Calculations on aqueous Si-O scission with H<sub>2</sub>SO<sub>4</sub> as the etching species (Si(OH)<sub>2</sub>F-OSi(OH)<sub>3</sub> cluster for SiO<sub>2</sub>) (reactants plus 3 explicit H2O, preformed etchant complex conc. 1 M, associative mechanism) with ωB97M-V/C-PCM//B3LYP-D4 (remark: this method missed its lab check) yield a largest free energy barrier at 25 °C measured from the reactants or any preceding minimum of 71.7 kJ mol⁻¹ and a log10 of the pseudo-first-order Eyring rate constant per bond in s⁻¹ at 25 °C and 1 mol/L preassociated etchant of 0.2.
Calculations on the reaction of the Cl⁻ anion with Al(OH)<sub>2</sub>(H<sub>2</sub>O)–OAl(OH)<sub>2</sub>(H<sub>2</sub>O) (model compound for Al<sub>2</sub>O<sub>3</sub>) that cleaves the Al–O linkage in water (explicit solvation by 3 further H2O, 1 mol dm⁻³ etchant, mechanism in which the metal first coordinates the new ligand) with PBE0-D3(BJ)/SMD//B3LYP-D4 (remark: this method missed its lab check; the metal has fewer neighbors than in many solids, so may react far more easily than its film; the metal may hold too few waters; ωB97M-V's barriers on metals are below measured ones; forms with a further bridge, which can be much lower, were left out) yield a largest free energy barrier at 25 °C measured from the reactants or any preceding minimum of 47.5 kJ mol⁻¹ and a log10 of the Eyring rate constant per bond (s⁻¹) at 25 °C and 1 M etchant of 4.5.
With LC-ωPBE-D3(BJ)/SMD//B3LYP-D4, we obtain for the aqueous cleavage of the Si-Si bond of SiH3-SiH3 (a cluster model of silicon) by F⁻ with NH4⁺ (3 more waters included explicitly, 1 mol dm⁻³ etchant with its components already associated, proceeds associatively, not by the lowest path found) (remark: this method missed its lab check; rough, as a constrained structure stands in for a saddle) a largest free energy barrier at 25 °C measured from the reactants or any preceding minimum of 117.3 kJ mol⁻¹.
Calculations on aqueous-phase Si–N bond cleavage by H2O in the silicon nitride model cluster Si(NH<sub>2</sub>)(OH)<sub>2</sub>-NH<sub>2</sub> (alt. to lowest path found, associative mechanism, pure H₂O, 3 additional explicit H₂O) with ωB97M-V/SMD//B3LYP-D4 (remark: this method missed its lab check; ωB97M-V's Si-N barriers are far below those from measured etch rates) yield a largest free energy barrier at 25 °C measured from the reactants or any preceding minimum of 61.5 kJ mol⁻¹.
With r²SCAN-D4/SMD//B3LYP-D4, we obtain for the In-N bond-breaking step in wet etching of InN (modeled by the In(OH)<sub>2</sub>(H<sub>2</sub>O)-NH<sub>2</sub> cluster) by liquid water (hydrolyzed in pure water, 3 more waters included explicitly) (remark: this method missed its lab check; the metal has fewer neighbors than in many solids, so may react far more easily than its film; the metal may hold too few waters; ωB97M-V's barriers on metals are below measured ones) a largest free energy barrier at 25 °C measured from the reactants or any preceding minimum of 41.0 kJ mol⁻¹ and a decadic logarithm of the Eyring–Polanyi rate per bond in s⁻¹ at 25 °C in neat water of 5.6.
With r²SCAN-D4/SMD//B3LYP-D4, we obtain for the aqueous cleavage of the Si-O bond of Si(OSiH3)2(CH3)-OSiH3 (a cluster model of a low-k organosilicate) by NH2OH (by its O) (3 further explicit waters, etchant at 1 mol/L, associative path) (remark: this method missed its lab check) a largest free energy barrier at 25 °C measured from the reactants or any preceding minimum of 87.9 kJ mol⁻¹ and a log10 of the Eyring rate constant per bond (s⁻¹) at 25 °C and 1 M etchant of -2.6.
With ωB97M-V/C-PCM//B3LYP-D4, we obtain for the aqueous silicon nitride etch step in which water breaks the Si-N bond of the model cluster Si(NH<sub>2</sub>)<sub>3</sub>-NH<sub>2</sub> with the help of ethylene diamine (extra explicit waters: 3, etchant: 1 M, mechanism: associative) (remark: this method missed its lab check; ωB97M-V's Si-N barriers are far below those from measured etch rates) a largest free energy barrier at 25 °C measured from the reactants or any preceding minimum of 68.0 kJ mol⁻¹ and a log10 of the Eyring rate constant per bond (s⁻¹) at 25 °C and 1 M etchant of 0.9.
Calculations on the aqueous cleavage of the Si-Si bond of SiHF2-SiH3 (a cluster model of silicon) by water (3 further explicit waters, in pure water, associative path) with DLPNO-CCSD(T)/CBS//B3LYP-D4 plus ωB97M-V/SMD solvation (remark: this method missed its lab check) yield a largest free energy barrier at 25 °C measured from the reactants or any preceding minimum of 100.3 kJ mol⁻¹ and a decadic logarithm of the Eyring–Polanyi rate per bond in s⁻¹ at 25 °C in neat water of -4.8.
Calculations on H<sub>3</sub>PO<sub>4</sub>-promoted hydrolytic cleavage of the Si–N bond of Si(OSiH<sub>3</sub>)(NH<sub>2</sub>)<sub>2</sub>-NHSiH<sub>3</sub> (a cluster representing silicon oxynitride) in water (3 additional explicit waters, etchant concentration 1 mol/L, associative mechanism, alternative to the lowest-energy path located) with LC-ωPBE-D3(BJ)/SMD//B3LYP-D4 (remark: this method missed its lab check; ωB97M-V's Si-N barriers are far below those from measured etch rates) yield a largest free energy barrier at 25 °C measured from the reactants or any preceding minimum of 100.1 kJ mol⁻¹.
Calculations on aqueous Si-O scission with H<sub>3</sub>PO<sub>4</sub> as the etching species (Si(OSiH<sub>3</sub>)<sub>3</sub>-OH cluster for SiO<sub>2</sub>) (extra explicit waters: 3, etchant: 1 M, mechanism: associative) with LC-ωPBE-D3(BJ)/SMD//B3LYP-D4 (remark: this method missed its lab check) yield a largest free energy barrier at 25 °C measured from the reactants or any preceding minimum of 64.7 kJ mol⁻¹ and a log10 of the Eyring rate constant per bond (s⁻¹) at 25 °C and 1 M etchant of 1.5.
Calculations on aqueous Si-O scission with H<sub>3</sub>PO<sub>4</sub> as the etching species (Si(OH)<sub>2</sub>F-OSiH<sub>3</sub> cluster for SiO<sub>2</sub>) (extra explicit waters: 3, etchant: 1 M, mechanism: associative) with PBE0-D3(BJ)/SMD//B3LYP-D4 (remark: this method missed its lab check) yield a largest free energy barrier at 25 °C measured from the reactants or any preceding minimum of 65.3 kJ mol⁻¹ and a log10 of the Eyring rate constant per bond (s⁻¹) at 25 °C and 1 M etchant of 1.4.
Calculations on Si–Si bond cleavage by water in the Si cluster model Si(SiH<sub>3</sub>)<sub>2</sub>(OH)-SiH<sub>3</sub> in the aqueous phase (pure water, 4 explicit water molecules added, via the associative pathway) with r²SCAN-D4/SMD//B3LYP-D4 (remark: this method missed its lab check) yield a largest free energy barrier at 25 °C measured from the reactants or any preceding minimum of 94.8 kJ mol⁻¹ and a decadic logarithm of the Eyring–Polanyi rate per bond in s⁻¹ at 25 °C in neat water of -3.8.
With PBE0-D3(BJ)/SMD//B3LYP-D4, we obtain for the Si-N hydrolysis step in acidic wet etching of SiCN (modeled by the Si(CH<sub>2</sub>SiH<sub>3</sub>)(OH)<sub>2</sub>-NHSiH<sub>3</sub> cluster) with aqueous H<sub>3</sub>O⁺ (3 additional explicit waters, etchant concentration 1 mol/L, associative mechanism, alternative to the lowest-energy path located) (remark: this method missed its lab check; ωB97M-V's Si-N barriers are far below those from measured etch rates) a largest free energy barrier at 25 °C measured from the reactants or any preceding minimum of 45.3 kJ mol⁻¹.
With PBE0-D3(BJ)/SMD//B3LYP-D4, we obtain for the aqueous cleavage of the Si-F bond of Si(SiH3)3-F (a cluster model of silicon after a halogen's etch) by water (helped by NH4⁺) (3 extra explicit H2O, [etchant] = 1 M, direct route, no adduct) (remark: this method missed its lab check) a largest free energy barrier at 25 °C measured from the reactants or any preceding minimum of 81.1 kJ mol⁻¹ and a log10 of the Eyring rate constant per bond (s⁻¹) at 25 °C and 1 M etchant of -1.4.
Calculations on the aqueous cleavage of the Si-O bond of Si(OH)2-O in the ring Si(OH)2O(Si(OH)2O)2 (a cluster model of strained SiO2) by water (3 further explicit waters, in pure water, associative path) with ωB97M-V/C-PCM//B3LYP-D4 (remark: this method missed its lab check) yield a largest free energy barrier at 25 °C measured from the reactants or any preceding minimum of 93.5 kJ mol⁻¹ and a decadic logarithm of the Eyring–Polanyi rate per bond in s⁻¹ at 25 °C in neat water of -3.6.
With LC-ωPBE-D3(BJ)/SMD//B3LYP-D4, we obtain for SiO<sub>2</sub> etching in water (cluster Si(OSiH<sub>3</sub>)<sub>2</sub>F-OSiH<sub>3</sub>, Si-O bond broken by 2 HF) (3 more waters included explicitly, 1 mol dm⁻³ etchant with its components already associated, proceeds associatively, not by the lowest path found) (remark: this method missed its lab check) a largest free energy barrier at 25 °C measured from the reactants or any preceding minimum of 63.5 kJ mol⁻¹.